First-principles data

compound, system, theory, remark, ground-state intrinsic atomic orbital (IAO) charge on the oxygen atom [e]
SiO2 on the polar planes of GaN, O atom (bonded to 1 Si at 1.66 Å and 2 Ga at 1.93 to 2.02 Å; 2.9 Å from the defect's centre; 0.6 Å into the amorphous SiO2 from the interface at the Ga face (0001) of GaN) at an N vacancy with added F (charge +2; 1.4 Å into the GaN from the interface at the Ga face (0001) of GaN) in a stack, HSE, one small model of the interface, -0.79